Computed values

* AlInSc4N6 in Pmm2, carbon on the nitrogen site (site 1 of 6), 1-in-24 replacement: mTASK net spin moment of the cell 1 μB, largest spin moment on one atom 0.326 μB
* Ba2AlTaO6 in Fm-3m, W substituting for Ta, 1 in 4: r2SCAN net spin moment of the cell 1 μB
* hexagonal La2O2S in P-3m1, As substituting for S, under +3% of biaxial strain in the (0001) plane, 25% As: PBEsol net spin moment of the cell 0.999 μB, largest spin moment on one atom 0.310 μB
* SnCuLa3Se7 in P63, bismuth on the selenium site (site 1 of 3), 1-in-14 replacement: PBEsol net spin moment of the cell 0.999 μB, largest spin moment on one atom 0.266 μB